## polar Pca2₁ phase of Hf0.5Zr0.5O2 doped with N on 3.12% of anion sites and compensated by vacancies on 1.56% of O sites, (001) film at -2% biaxial strain, one quasi-random Hf16Zr16O61N2 cell, single domain, axis 1 the long one and 3 along the polarization as counted from fluorite
DFT-LDA results
remark: not checked against measurements; functionals disagree widely
piezoelectric constant e33: -0.71 C/m²

## GaN (wurtzite), Be content 4.17% and Hf content 4.17% of cation sites, stress-free, one quasi-random Ga44Be2Hf2N48 cell, single domain
GGA-PBEsol results
remark: not checked against measurements
piezoelectric constant e33: 0.80 C/m²
piezoelectric constant e31: -0.41 C/m²
piezoelectric constant e15: -0.27 C/m²
piezoelectric constant e31,f of a clamped film: -0.63 C/m²